Relaxed structures from a DFT study of Cr at the Σ13 (510)[001] symmetric tilt grain boundary in bcc Mo

They can include metastable forms and reference structures, such as a clean host or a free molecule. Learned potentials proposed many of the starting structures, and made any amorphous part.

A periodic cell (1 Cr and 126 Mo atoms), relaxed in r2SCAN with the first 18 atoms held:
127
Lattice="4.7262 8.0329 0 -4.7262 8.0329 0 0 0 26.3832" pbc="T T T"
Mo -3.151 6.823 0
Mo 0 6.823 0
Mo 3.151 6.823 0
Mo -3.151 9.971 0
Mo 0 9.97 0
Mo 3.151 9.97 0
Mo 0 3.778 1.269
Mo -1.575 11.81 1.269
Mo 1.575 11.81 1.269
Mo 0 0.577 1.606
Mo -1.575 8.61 1.606
Mo 1.575 8.61 1.606
Mo 0 0.577 24.777
Mo -1.575 8.61 24.777
Mo 1.575 8.61 24.777
Mo 0 3.778 25.114
Mo -1.575 11.81 25.114
Mo 1.575 11.81 25.114
Mo -1.575 5.63 2.174
Mo 1.574 5.63 2.174
Mo 0 13.661 2.18
Mo -3.15 10.487 2.962
Mo 0 10.488 2.964
Mo 3.151 10.488 2.962
Mo -3.15 7.404 3.435
Mo 0.001 7.405 3.436
Mo 3.15 7.404 3.435
Mo 0 4.345 4.15
Mo -1.575 12.376 4.149
Mo 1.576 12.376 4.149
Mo 0 1.215 4.708
Mo -1.574 9.252 4.718
Mo 1.575 9.252 4.718
Mo -1.576 6.177 5.3
Mo 1.576 6.176 5.299
Mo 0 14.209 5.307
Mo -1.578 3.079 5.953
Mo 1.577 3.079 5.953
Mo -0.001 11.114 5.963
Mo -3.149 8.025 6.563
Mo 0 8.027 6.566
Mo 3.147 8.025 6.563
Mo 0 4.949 7.168
Mo -1.573 12.975 7.169
Mo 1.572 12.975 7.169
Mo -0.001 1.832 7.778
Mo -1.574 9.875 7.82
Mo 1.571 9.875 7.82
Mo -1.576 6.802 8.408
Mo 1.574 6.803 8.407
Mo -0.001 14.828 8.415
Mo -1.581 3.683 8.956
Mo 1.578 3.683 8.956
Mo -0.001 11.713 8.988
Mo -3.139 8.645 9.687
Mo -0.001 8.64 9.703
Mo 3.137 8.644 9.687
Mo -3.155 5.567 10.188
Mo -0.002 5.571 10.189
Mo 3.152 5.567 10.187
Mo -0.002 2.403 10.767
Mo -1.573 10.43 10.943
Mo 1.569 10.43 10.944
Mo 0 15.494 11.544
Mo -1.563 7.436 11.554
Mo 1.565 7.434 11.553
Mo -1.621 4.291 11.854
Mo 1.614 4.291 11.852
Mo -0.005 12.291 11.918
Mo -3.137 9.262 12.989
Mo 3.135 9.259 12.984
Mo -3.16 6.108 13.189
Mo 0.001 6.08 13.201
Mo 3.163 6.106 13.19
Mo 0 9.264 13.216
Cr -0.006 3.099 13.34
Mo 0.006 12.284 14.465
Mo -1.642 4.349 14.589
Mo 1.647 4.344 14.584
Mo -1.569 7.484 14.803
Mo 1.575 7.483 14.803
Mo 0.002 15.508 14.826
Mo -1.568 10.448 15.461
Mo 1.575 10.448 15.463
Mo 0.002 2.344 15.603
Mo -3.166 5.608 16.204
Mo 0.003 5.612 16.212
Mo 3.17 5.607 16.203
Mo -3.127 8.649 16.714
Mo 3.132 8.648 16.713
Mo 0.002 8.67 16.679
Mo -1.582 3.707 17.434
Mo 1.586 3.707 17.434
Mo 0.002 11.734 17.39
Mo -1.573 6.831 17.975
Mo 1.578 6.831 17.975
Mo 0.002 14.85 17.982
Mo 0.001 1.86 18.596
Mo -1.57 9.896 18.567
Mo 1.573 9.897 18.568
Mo 0.001 4.968 19.215
Mo -1.573 12.995 19.214
Mo 1.575 12.995 19.214
Mo -3.145 8.043 19.823
Mo 0.002 8.045 19.821
Mo 3.149 8.043 19.823
Mo -1.574 3.094 20.432
Mo 1.579 3.095 20.432
Mo 0.003 11.132 20.417
Mo -1.573 6.188 21.082
Mo 1.578 6.188 21.082
Mo 0.002 14.221 21.084
Mo 0.002 1.226 21.673
Mo -1.573 9.261 21.666
Mo 1.576 9.261 21.666
Mo 0.002 4.354 22.233
Mo -1.574 12.385 22.234
Mo 1.577 12.386 22.234
Mo -3.149 7.412 22.95
Mo 0.002 7.413 22.95
Mo 3.152 7.412 22.949
Mo -3.149 10.495 23.422
Mo 0.001 10.497 23.418
Mo 3.153 10.495 23.421
Mo -1.574 5.633 24.209
Mo 1.575 5.633 24.209
Mo 0.001 13.666 24.21

A slab (1 Cr and 125 Mo atoms, net moment 3.7 μB), relaxed in r2SCAN with the first 18 atoms held:
126
Lattice="4.7262 8.0329 0 -4.7262 8.0329 0 0 0 38.15" pbc="T T F"
Mo -0.001 0.581 16.855
Mo -1.576 8.614 16.855
Mo 1.574 8.614 16.855
Mo -0.001 3.778 17.191
Mo -1.576 11.811 17.191
Mo 1.574 11.811 17.191
Mo -3.152 6.834 18.464
Mo -0.001 6.834 18.464
Mo 3.15 6.834 18.464
Mo -3.152 9.975 18.459
Mo -0.001 9.975 18.459
Mo 3.15 9.975 18.459
Mo -0.001 3.777 19.731
Mo -1.576 11.81 19.731
Mo 1.574 11.81 19.731
Mo -0.001 0.579 20.065
Mo -1.576 8.612 20.065
Mo 1.574 8.612 20.065
Cr 1.575 4.295 6.355
Mo -1.535 4.218 6.513
Mo -0.042 12.251 6.513
Mo 1.574 7.343 7.108
Mo -1.6 7.42 7.113
Mo 0.022 15.45 7.113
Mo 1.574 10.562 7.533
Mo -0.049 2.482 7.576
Mo -1.529 10.514 7.576
Mo -3.152 5.564 8.101
Mo -0.017 5.594 8.132
Mo 3.166 5.594 8.132
Mo -3.152 8.634 8.736
Mo 0.008 8.636 8.742
Mo 3.141 8.636 8.742
Mo 1.574 3.693 9.349
Mo -1.578 3.69 9.409
Mo 0.001 11.723 9.409
Mo -1.578 6.796 10.049
Mo 0 14.829 10.049
Mo 1.574 6.783 10.062
Mo -0.001 1.844 10.626
Mo -1.576 9.877 10.626
Mo 1.575 9.873 10.621
Mo 0.004 4.943 11.224
Mo -1.581 12.976 11.224
Mo 1.575 12.982 11.225
Mo -3.152 8.031 11.878
Mo 0 8.025 11.868
Mo 3.149 8.025 11.868
Mo 1.574 3.091 12.45
Mo -1.577 3.085 12.464
Mo -0.001 11.118 12.464
Mo -1.576 6.178 13.135
Mo 1.574 6.178 13.146
Mo -0.002 14.211 13.135
Mo -0.001 1.224 13.722
Mo -1.577 9.257 13.722
Mo 1.574 9.259 13.721
Mo -0.001 4.347 14.279
Mo -1.577 12.38 14.279
Mo 1.574 12.381 14.281
Mo -3.152 7.411 15.014
Mo -0.001 7.41 15.005
Mo 3.15 7.41 15.005
Mo -3.152 10.497 15.475
Mo -0.001 10.495 15.479
Mo 3.15 10.495 15.479
Mo -1.576 5.631 16.265
Mo 1.575 5.632 16.273
Mo -0.001 13.665 16.265
Mo -1.576 5.631 20.657
Mo 1.575 5.63 20.658
Mo -0.001 13.664 20.657
Mo -3.152 10.499 21.437
Mo -0.001 10.5 21.438
Mo 3.15 10.5 21.437
Mo -3.152 7.412 21.91
Mo -0.001 7.412 21.91
Mo 3.15 7.412 21.91
Mo -0.001 4.35 22.64
Mo -1.576 12.383 22.64
Mo 1.574 12.383 22.64
Mo -0.001 1.228 23.199
Mo -1.576 9.261 23.199
Mo 1.574 9.262 23.199
Mo -1.576 6.186 23.797
Mo 1.574 6.186 23.797
Mo -0.001 14.219 23.797
Mo -1.576 3.099 24.465
Mo 1.574 3.099 24.465
Mo -0.001 11.132 24.465
Mo -3.152 8.031 25.034
Mo -0.001 8.031 25.034
Mo 3.15 8.031 25.034
Mo -0.001 4.95 25.68
Mo -1.576 12.983 25.68
Mo 1.574 12.983 25.68
Mo -0.001 1.858 26.3
Mo -1.576 9.891 26.301
Mo 1.574 9.891 26.301
Mo -1.576 6.8 26.916
Mo 1.575 6.801 26.916
Mo -0.001 14.834 26.916
Mo -1.576 3.704 27.545
Mo 1.575 3.704 27.545
Mo -0.001 11.737 27.545
Mo -3.152 8.654 28.105
Mo -0.001 8.654 28.105
Mo 3.15 8.654 28.105
Mo -3.152 5.549 28.746
Mo -0.001 5.549 28.746
Mo 3.15 5.549 28.746
Mo -0.001 2.459 29.432
Mo -1.577 10.492 29.432
Mo 1.575 10.492 29.432
Mo -1.577 7.437 30.032
Mo 1.575 7.437 30.032
Mo -0.001 15.47 30.033
Mo -1.577 4.393 30.626
Mo 1.575 4.393 30.626
Mo -0.001 12.426 30.627
Mo -0.002 9.247 31.054
Mo -3.15 9.252 31.053
Mo 3.149 9.254 31.053
Mo -0.001 6.089 31.65
Mo -3.152 6.087 31.65
Mo 3.15 6.086 31.651

A slab (1 Cr and 126 Mo atoms, net moment 2.7 μB), relaxed in r2SCAN with the first 18 atoms held:
127
Lattice="4.7262 8.0329 0 -4.7262 8.0329 0 0 0 38.15" pbc="T T F"
Mo -0.001 0.581 16.855
Mo -1.576 8.614 16.855
Mo 1.574 8.614 16.855
Mo -0.001 3.778 17.191
Mo -1.576 11.811 17.191
Mo 1.574 11.811 17.191
Mo -3.152 6.834 18.464
Mo -0.001 6.834 18.464
Mo 3.15 6.834 18.464
Mo -3.152 9.975 18.459
Mo -0.001 9.975 18.459
Mo 3.15 9.975 18.459
Mo -0.001 3.777 19.731
Mo -1.576 11.81 19.731
Mo 1.574 11.81 19.731
Mo -0.001 0.579 20.065
Mo -1.576 8.612 20.065
Mo 1.574 8.612 20.065
Cr -3.153 9.248 5.832
Mo 1.575 4.14 6.482
Mo -1.563 4.291 6.505
Mo -0.015 12.326 6.505
Mo -1.616 7.386 7.049
Mo 0.037 15.418 7.048
Mo 1.575 7.403 7.104
Mo -0.026 2.503 7.521
Mo -1.552 10.535 7.521
Mo 1.575 10.584 7.544
Mo -3.152 5.581 8.131
Mo 0.01 5.575 8.115
Mo 3.139 5.575 8.116
Mo 0.012 8.638 8.736
Mo 3.136 8.638 8.737
Mo -3.152 8.636 8.756
Mo -1.576 3.694 9.413
Mo 1.574 3.699 9.403
Mo -0.001 11.727 9.413
Mo -1.571 6.796 10.037
Mo -0.007 14.829 10.037
Mo 1.574 6.796 10.051
Mo -0.007 1.843 10.615
Mo -1.57 9.876 10.615
Mo 1.574 9.877 10.621
Mo 0 4.95 11.229
Mo -1.577 12.982 11.229
Mo 1.574 12.98 11.229
Mo -3.152 8.029 11.871
Mo 0 8.029 11.869
Mo 3.149 8.029 11.869
Mo -1.576 3.088 12.465
Mo 1.574 3.088 12.458
Mo -0.001 11.121 12.465
Mo -1.575 6.182 13.134
Mo 1.574 6.181 13.138
Mo -0.002 14.215 13.134
Mo 0 1.227 13.72
Mo -1.578 9.259 13.72
Mo 1.574 9.26 13.719
Mo -0.001 4.349 14.282
Mo -1.576 12.382 14.282
Mo 1.574 12.383 14.28
Mo -3.152 7.412 15.006
Mo -0.001 7.412 15.006
Mo 3.15 7.412 15.006
Mo -3.152 10.496 15.476
Mo -0.001 10.496 15.479
Mo 3.15 10.496 15.479
Mo -1.577 5.632 16.267
Mo 1.574 5.632 16.267
Mo -0.001 13.665 16.267
Mo -1.577 5.631 20.657
Mo 1.575 5.631 20.657
Mo -0.001 13.664 20.657
Mo -3.152 10.499 21.437
Mo -0.001 10.499 21.437
Mo 3.15 10.5 21.437
Mo -3.152 7.412 21.91
Mo -0.001 7.411 21.91
Mo 3.15 7.412 21.91
Mo -0.001 4.35 22.64
Mo -1.576 12.383 22.64
Mo 1.574 12.383 22.641
Mo -0.001 1.228 23.199
Mo -1.576 9.261 23.199
Mo 1.574 9.261 23.199
Mo -1.576 6.186 23.797
Mo 1.574 6.186 23.797
Mo -0.001 14.219 23.797
Mo -1.576 3.099 24.465
Mo 1.574 3.099 24.465
Mo -0.001 11.132 24.465
Mo -3.152 8.031 25.034
Mo -0.001 8.031 25.034
Mo 3.15 8.031 25.034
Mo -0.001 4.95 25.68
Mo -1.576 12.983 25.68
Mo 1.574 12.983 25.68
Mo -0.001 1.858 26.3
Mo -1.576 9.89 26.3
Mo 1.574 9.891 26.3
Mo -1.576 6.8 26.915
Mo 1.575 6.8 26.915
Mo -0.001 14.834 26.916
Mo -1.576 3.704 27.545
Mo 1.574 3.704 27.545
Mo -0.001 11.737 27.545
Mo -3.152 8.654 28.105
Mo -0.001 8.654 28.105
Mo 3.15 8.654 28.105
Mo -3.152 5.549 28.746
Mo -0.001 5.549 28.746
Mo 3.15 5.549 28.746
Mo -0.001 2.459 29.432
Mo -1.577 10.492 29.432
Mo 1.575 10.492 29.432
Mo -1.577 7.436 30.032
Mo 1.575 7.436 30.032
Mo -0.001 15.469 30.033
Mo -1.577 4.393 30.626
Mo 1.575 4.393 30.626
Mo -0.001 12.426 30.626
Mo -0.001 9.248 31.053
Mo -3.15 9.251 31.053
Mo 3.149 9.253 31.053
Mo -3.152 6.087 31.65
Mo -0.001 6.088 31.65
Mo 3.15 6.086 31.65

A slab (1 Cr and 125 Mo atoms, net moment 4.1 μB), relaxed in r2SCAN with the first 18 atoms held:
126
Lattice="4.7262 8.0329 0 -4.7262 8.0329 0 0 0 38.15" pbc="T T F"
Mo -0.001 0.581 16.855
Mo -1.576 8.614 16.855
Mo 1.574 8.614 16.855
Mo -0.001 3.778 17.191
Mo -1.576 11.811 17.191
Mo 1.574 11.811 17.191
Mo -3.152 6.834 18.464
Mo -0.001 6.834 18.464
Mo 3.15 6.834 18.464
Mo -3.152 9.975 18.459
Mo -0.001 9.975 18.459
Mo 3.15 9.975 18.459
Mo -0.001 3.777 19.731
Mo -1.576 11.81 19.731
Mo 1.574 11.81 19.731
Mo -0.001 0.579 20.065
Mo -1.576 8.612 20.065
Mo 1.574 8.612 20.065
Mo -1.576 4.217 6.504
Mo 1.574 4.22 6.505
Mo -0.001 12.25 6.504
Mo -1.574 7.398 7.107
Mo 1.575 7.39 7.107
Mo -0.003 15.43 7.107
Mo -0.001 2.526 7.526
Mo -1.576 10.559 7.527
Mo 1.574 10.56 7.526
Mo -3.152 5.577 8.117
Mo -0.001 5.577 8.118
Mo 3.15 5.577 8.118
Mo -3.152 8.632 8.733
Mo -0.001 8.632 8.733
Mo 3.15 8.632 8.733
Mo -1.577 3.69 9.406
Mo 1.574 3.689 9.406
Mo -0.001 11.723 9.406
Mo -1.576 6.793 10.053
Mo 1.574 6.794 10.054
Mo -0.001 14.826 10.053
Mo -0.001 1.839 10.615
Mo -1.576 9.872 10.615
Mo 1.574 9.872 10.616
Mo -0.001 4.946 11.225
Mo -1.576 12.979 11.225
Mo 1.574 12.979 11.225
Mo -3.152 8.028 11.87
Mo -0.001 8.028 11.87
Mo 3.15 8.028 11.87
Mo -1.576 3.087 12.463
Mo 1.574 3.087 12.464
Mo -0.001 11.12 12.463
Mo -1.576 6.18 13.14
Mo 1.574 6.18 13.14
Mo -0.001 14.213 13.14
Mo -0.001 1.227 13.718
Mo -1.576 9.26 13.718
Mo 1.574 9.26 13.718
Mo -0.001 4.349 14.279
Mo -1.576 12.382 14.279
Mo 1.574 12.382 14.279
Mo -3.152 7.411 15.007
Mo -0.001 7.412 15.007
Mo 3.15 7.412 15.007
Mo -3.152 10.495 15.479
Mo -0.001 10.495 15.478
Mo 3.15 10.495 15.478
Mo -1.576 5.632 16.269
Mo 1.574 5.632 16.269
Mo -0.001 13.665 16.268
Mo -1.576 5.63 20.656
Mo 1.574 5.63 20.655
Mo -0.001 13.664 20.656
Mo -3.152 10.497 21.434
Mo -0.002 10.498 21.439
Mo 3.151 10.498 21.439
Mo -3.152 7.412 21.915
Mo -0.001 7.411 21.908
Mo 3.15 7.411 21.908
Mo -0.001 4.35 22.643
Mo -1.577 12.383 22.643
Mo 1.574 12.382 22.635
Mo 0 1.227 23.198
Mo -1.577 9.26 23.198
Mo 1.574 9.26 23.196
Mo -1.578 6.184 23.794
Mo 1.574 6.185 23.795
Mo 0 14.217 23.794
Mo -1.575 3.096 24.467
Mo 1.574 3.096 24.457
Mo -0.003 11.129 24.467
Mo -0.002 8.028 25.034
Mo 3.15 8.028 25.034
Mo -3.152 8.037 25.056
Mo -0.001 4.947 25.685
Mo -1.577 12.98 25.685
Mo 1.574 12.986 25.669
Mo 0 1.853 26.298
Mo -1.578 9.885 26.298
Mo 1.574 9.889 26.299
Mo -1.578 6.799 26.908
Mo 1.574 6.803 26.915
Mo 0 14.832 26.908
Mo -1.582 3.702 27.539
Mo 1.574 3.697 27.541
Mo 0.004 11.736 27.539
Mo -0.002 8.65 28.11
Mo 3.15 8.65 28.11
Mo -3.152 8.654 28.164
Mo -3.152 5.54 28.735
Mo 0.003 5.55 28.74
Mo 3.145 5.55 28.74
Mo -0.027 2.476 29.409
Mo -1.551 10.509 29.409
Mo 1.574 10.474 29.445
Mo -1.558 7.418 30.016
Mo 1.574 7.422 30.041
Mo -0.02 15.45 30.016
Mo -1.581 4.387 30.615
Mo 1.574 4.352 30.628
Mo 0.003 12.42 30.615
Mo -0.078 9.275 31.045
Mo 3.226 9.276 31.045
Cr -3.152 9.284 31.256
Mo -3.152 6.144 31.617
Mo 0.016 6.071 31.632
Mo 3.132 6.071 31.632

A slab (1 Cr and 125 Mo atoms), relaxed in r2SCAN with the first 18 atoms held:
126
Lattice="4.7262 8.0329 0 -4.7262 8.0329 0 0 0 38.15" pbc="T T F"
Mo -0.001 0.581 16.855
Mo -1.576 8.614 16.855
Mo 1.574 8.614 16.855
Mo -0.001 3.778 17.191
Mo -1.576 11.811 17.191
Mo 1.574 11.811 17.191
Mo -3.152 6.834 18.464
Mo -0.001 6.834 18.464
Mo 3.15 6.834 18.464
Mo -3.152 9.975 18.459
Mo -0.001 9.975 18.459
Mo 3.15 9.975 18.459
Mo -0.001 3.777 19.731
Mo -1.576 11.81 19.731
Mo 1.574 11.81 19.731
Mo -0.001 0.579 20.065
Mo -1.576 8.612 20.065
Mo 1.574 8.612 20.065
Mo -1.576 4.217 6.505
Mo 1.574 4.219 6.505
Mo -0.001 12.251 6.505
Mo -1.575 7.397 7.108
Mo 1.575 7.392 7.107
Mo -0.002 15.429 7.108
Mo -0.001 2.526 7.527
Mo -1.576 10.559 7.527
Mo 1.574 10.559 7.527
Mo -3.152 5.577 8.118
Mo -0.001 5.577 8.118
Mo 3.15 5.577 8.119
Mo -3.152 8.632 8.733
Mo -0.001 8.632 8.733
Mo 3.15 8.632 8.733
Mo -1.577 3.69 9.407
Mo 1.574 3.69 9.407
Mo -0.001 11.723 9.407
Mo -1.576 6.793 10.054
Mo 1.574 6.794 10.054
Mo -0.001 14.826 10.054
Mo -0.001 1.839 10.616
Mo -1.576 9.872 10.616
Mo 1.574 9.872 10.616
Mo -0.001 4.946 11.226
Mo -1.576 12.979 11.226
Mo 1.574 12.979 11.225
Mo -3.152 8.028 11.87
Mo -0.001 8.028 11.87
Mo 3.15 8.028 11.87
Mo -1.576 3.087 12.464
Mo 1.574 3.087 12.464
Mo -0.001 11.12 12.464
Mo -1.576 6.18 13.14
Mo 1.574 6.18 13.14
Mo -0.001 14.213 13.14
Mo -0.001 1.227 13.719
Mo -1.576 9.26 13.718
Mo 1.574 9.26 13.718
Mo -0.001 4.349 14.279
Mo -1.576 12.382 14.279
Mo 1.574 12.382 14.279
Mo -3.152 7.412 15.007
Mo -0.001 7.412 15.007
Mo 3.15 7.412 15.007
Mo -3.152 10.495 15.479
Mo -0.001 10.495 15.478
Mo 3.15 10.495 15.478
Mo -1.577 5.631 16.269
Mo 1.574 5.632 16.269
Mo -0.001 13.664 16.269
Mo -1.577 5.63 20.656
Mo 1.574 5.63 20.656
Mo -0.001 13.663 20.656
Mo -3.152 10.498 21.439
Mo -0.001 10.498 21.437
Mo 3.149 10.498 21.437
Mo -3.152 7.412 21.91
Mo -0.001 7.411 21.91
Mo 3.149 7.411 21.91
Mo -0.002 4.35 22.638
Mo -1.576 12.383 22.638
Mo 1.574 12.384 22.644
Mo -0.002 1.228 23.199
Mo -1.575 9.261 23.199
Mo 1.574 9.26 23.198
Mo -1.575 6.183 23.793
Mo 1.574 6.186 23.793
Mo -0.003 14.216 23.793
Mo -1.577 3.094 24.461
Mo 1.574 3.096 24.468
Mo -0.001 11.127 24.461
Mo -3.152 8.028 25.036
Mo -0.001 8.031 25.041
Mo 3.149 8.031 25.04
Mo -0.004 4.95 25.678
Mo -1.574 12.983 25.678
Mo 1.574 12.976 25.69
Mo 0.001 1.859 26.3
Mo -1.579 9.892 26.301
Mo 1.574 9.884 26.3
Mo -1.579 6.803 26.906
Mo 1.574 6.79 26.913
Mo 0.001 14.837 26.906
Mo -1.574 3.701 27.536
Mo 1.573 3.701 27.539
Mo -0.005 11.734 27.536
Mo 0.005 8.646 28.131
Mo 3.143 8.646 28.13
Mo -3.153 8.658 28.107
Mo -3.153 5.542 28.749
Mo -0.01 5.554 28.744
Mo 3.158 5.554 28.743
Mo 0.02 2.468 29.439
Mo -1.599 10.502 29.438
Mo 1.574 10.504 29.412
Cr 1.577 7.406 29.925
Mo -1.589 7.423 30.002
Mo 0.01 15.456 30.004
Mo -1.599 4.377 30.623
Mo 1.575 4.433 30.565
Mo 0.018 12.412 30.626
Mo -3.147 9.363 31.034
Mo 0.24 9.03 31.091
Mo 2.905 9.046 31.088
Mo -3.153 6.054 31.64
Mo 0.057 6.278 31.587
Mo 3.087 6.275 31.585

A slab (1 Cr and 125 Mo atoms, net moment 1.1 μB), relaxed in r2SCAN with the first 18 atoms held:
126
Lattice="4.7262 8.0329 0 -4.7262 8.0329 0 0 0 38.15" pbc="T T F"
Mo -0.001 0.581 16.855
Mo -1.576 8.614 16.855
Mo 1.574 8.614 16.855
Mo -0.001 3.778 17.191
Mo -1.576 11.811 17.191
Mo 1.574 11.811 17.191
Mo -3.152 6.834 18.464
Mo -0.001 6.834 18.464
Mo 3.15 6.834 18.464
Mo -3.152 9.975 18.459
Mo -0.001 9.975 18.459
Mo 3.15 9.975 18.459
Mo -0.001 3.777 19.731
Mo -1.576 11.81 19.731
Mo 1.574 11.81 19.731
Mo -0.001 0.579 20.065
Mo -1.576 8.612 20.065
Mo 1.574 8.612 20.065
Mo -1.576 4.218 6.505
Mo 1.574 4.218 6.505
Mo -0.001 12.251 6.505
Mo -1.576 7.395 7.107
Mo 1.574 7.393 7.107
Mo -0.002 15.428 7.107
Mo -0.001 2.526 7.527
Mo -1.576 10.559 7.527
Mo 1.574 10.559 7.526
Mo -3.152 5.577 8.118
Mo -0.001 5.577 8.118
Mo 3.15 5.577 8.118
Mo -3.152 8.632 8.733
Mo -0.001 8.632 8.733
Mo 3.15 8.632 8.733
Mo -1.577 3.689 9.406
Mo 1.574 3.689 9.406
Mo -0.001 11.722 9.406
Mo -1.576 6.793 10.054
Mo 1.574 6.793 10.054
Mo -0.001 14.826 10.054
Mo -0.001 1.839 10.616
Mo -1.576 9.872 10.616
Mo 1.574 9.872 10.616
Mo -0.001 4.946 11.225
Mo -1.576 12.979 11.225
Mo 1.574 12.979 11.225
Mo -3.152 8.027 11.87
Mo -0.001 8.027 11.87
Mo 3.15 8.027 11.87
Mo -1.576 3.086 12.463
Mo 1.574 3.086 12.463
Mo -0.001 11.119 12.463
Mo -1.576 6.179 13.14
Mo 1.574 6.179 13.14
Mo -0.001 14.212 13.14
Mo -0.001 1.227 13.718
Mo -1.576 9.259 13.718
Mo 1.574 9.259 13.718
Mo -0.001 4.349 14.279
Mo -1.576 12.382 14.279
Mo 1.574 12.382 14.279
Mo -3.152 7.411 15.007
Mo -0.001 7.411 15.007
Mo 3.15 7.411 15.007
Mo -3.152 10.495 15.478
Mo -0.001 10.495 15.478
Mo 3.15 10.495 15.478
Mo -1.576 5.632 16.269
Mo 1.574 5.631 16.269
Mo -0.001 13.665 16.269
Mo -1.576 5.63 20.658
Mo 1.574 5.63 20.655
Mo -0.002 13.663 20.658
Mo -3.152 10.499 21.439
Mo -0.001 10.499 21.437
Mo 3.149 10.499 21.437
Mo -3.152 7.411 21.908
Mo -0.001 7.411 21.91
Mo 3.15 7.411 21.91
Mo -0.001 4.349 22.639
Mo -1.577 12.382 22.639
Mo 1.574 12.382 22.64
Mo -0.001 1.228 23.2
Mo -1.577 9.261 23.2
Mo 1.574 9.262 23.2
Mo -1.577 6.186 23.797
Mo 1.574 6.186 23.793
Mo -0.001 14.219 23.797
Mo -1.576 3.099 24.463
Mo 1.574 3.101 24.468
Mo -0.002 11.132 24.463
Mo -3.152 8.031 25.031
Mo -0.001 8.03 25.036
Mo 3.149 8.03 25.036
Mo -0.002 4.949 25.678
Mo -1.577 12.982 25.678
Mo 1.574 12.98 25.682
Mo 0.001 1.859 26.302
Mo -1.579 9.892 26.302
Mo 1.574 9.89 26.303
Mo -1.578 6.799 26.913
Mo 1.574 6.8 26.909
Mo -0.001 14.832 26.913
Mo -1.578 3.702 27.543
Mo 0 11.735 27.543
Mo 1.574 3.717 27.559
Mo -3.152 8.656 28.101
Mo 0.002 8.651 28.107
Mo 3.146 8.651 28.107
Mo -0.011 5.552 28.737
Mo 3.159 5.552 28.737
Mo -3.152 5.547 28.751
Mo -0.003 2.457 29.429
Mo -1.575 10.49 29.429
Mo 1.574 10.497 29.439
Mo -1.58 7.445 30.033
Mo 1.574 7.403 30.015
Mo 0.002 15.478 30.034
Mo -1.554 4.413 30.62
Cr 1.574 4.397 30.596
Mo -0.025 12.445 30.62
Mo 0.007 9.249 31.045
Mo 3.14 9.25 31.045
Mo -3.152 9.3 31.042
Mo -3.152 6.088 31.642
Mo -0.009 6.141 31.64
Mo 3.157 6.139 31.64

A slab (1 Cr and 125 Mo atoms), relaxed in r2SCAN with the first 18 atoms held:
126
Lattice="4.7262 8.0329 0 -4.7262 8.0329 0 0 0 38.15" pbc="T T F"
Mo -0.001 0.581 16.855
Mo -1.576 8.614 16.855
Mo 1.574 8.614 16.855
Mo -0.001 3.778 17.191
Mo -1.576 11.811 17.191
Mo 1.574 11.811 17.191
Mo -3.152 6.834 18.464
Mo -0.001 6.834 18.464
Mo 3.15 6.834 18.464
Mo -3.152 9.975 18.459
Mo -0.001 9.975 18.459
Mo 3.15 9.975 18.459
Mo -0.001 3.777 19.731
Mo -1.576 11.81 19.731
Mo 1.574 11.81 19.731
Mo -0.001 0.579 20.065
Mo -1.576 8.612 20.065
Mo 1.574 8.612 20.065
Mo -1.576 4.218 6.505
Mo 1.574 4.217 6.505
Mo -0.001 12.251 6.505
Mo -1.578 7.394 7.108
Mo 1.574 7.396 7.108
Mo 0 15.427 7.108
Mo -0.001 2.526 7.527
Mo -1.577 10.559 7.527
Mo 1.574 10.559 7.527
Mo -3.152 5.577 8.119
Mo -0.001 5.577 8.118
Mo 3.15 5.577 8.118
Mo -3.152 8.632 8.733
Mo -0.001 8.632 8.733
Mo 3.15 8.632 8.733
Mo -1.576 3.689 9.407
Mo 1.574 3.69 9.407
Mo -0.001 11.723 9.407
Mo -1.576 6.793 10.054
Mo 1.574 6.793 10.054
Mo -0.001 14.826 10.054
Mo -0.001 1.839 10.616
Mo -1.576 9.872 10.616
Mo 1.574 9.872 10.616
Mo -0.001 4.946 11.225
Mo -1.576 12.979 11.226
Mo 1.574 12.979 11.226
Mo -3.152 8.028 11.87
Mo -0.001 8.028 11.87
Mo 3.15 8.028 11.87
Mo -1.576 3.087 12.464
Mo 1.574 3.087 12.464
Mo -0.001 11.12 12.464
Mo -1.576 6.18 13.14
Mo 1.574 6.179 13.14
Mo -0.001 14.213 13.14
Mo -0.001 1.227 13.719
Mo -1.576 9.26 13.719
Mo 1.574 9.26 13.718
Mo -0.001 4.349 14.28
Mo -1.576 12.382 14.279
Mo 1.574 12.382 14.28
Mo -3.152 7.412 15.007
Mo -0.001 7.411 15.007
Mo 3.15 7.412 15.007
Mo -3.152 10.495 15.478
Mo -0.001 10.495 15.478
Mo 3.15 10.495 15.479
Mo -1.576 5.632 16.269
Mo 1.574 5.632 16.269
Mo -0.001 13.665 16.269
Mo -1.577 5.631 20.657
Mo 1.574 5.631 20.659
Mo -0.001 13.665 20.656
Mo -3.153 10.499 21.436
Mo -0.001 10.5 21.439
Mo 3.149 10.499 21.435
Mo -3.153 7.413 21.91
Mo -0.002 7.412 21.91
Mo 3.149 7.413 21.912
Mo -0.002 4.353 22.641
Mo -1.577 12.384 22.637
Mo 1.573 12.384 22.639
Mo -0.003 1.23 23.199
Mo -1.578 9.262 23.199
Mo 1.574 9.262 23.199
Mo -1.578 6.187 23.796
Mo 1.575 6.186 23.797
Mo -0.002 14.221 23.795
Mo -1.578 3.099 24.46
Mo 1.573 3.098 24.46
Mo -0.002 11.133 24.469
Mo -3.153 8.034 25.039
Mo -0.001 8.032 25.033
Mo 3.149 8.035 25.048
Mo -0.003 4.952 25.679
Mo -1.581 12.985 25.675
Mo 1.571 12.987 25.676
Mo -0.002 1.862 26.302
Mo -1.577 9.892 26.298
Mo 1.573 9.893 26.298
Mo -1.579 6.803 26.914
Mo 1.572 6.809 26.918
Mo -0.007 14.83 26.912
Mo -1.573 3.701 27.538
Mo 1.577 3.705 27.535
Mo -0.005 11.738 27.548
Mo -3.164 8.671 28.119
Mo -0.003 8.65 28.104
Mo 3.156 8.676 28.148
Mo -3.153 5.549 28.737
Mo 0.002 5.533 28.731
Mo 3.133 5.546 28.732
Cr 0.006 2.477 29.319
Mo -1.58 10.495 29.425
Mo 1.571 10.495 29.415
Mo -1.573 7.435 30.032
Mo 1.564 7.421 30.045
Mo -0.016 15.459 30.005
Mo -1.56 4.338 30.582
Mo 1.54 4.343 30.614
Mo -0.014 12.428 30.615
Mo -3.327 9.248 31.029
Mo 0.003 9.264 31.033
Mo 3.454 9.57 31.015
Mo -0.032 6.05 31.626
Mo 3.125 6.073 31.621
Mo -3.132 6.181 31.618
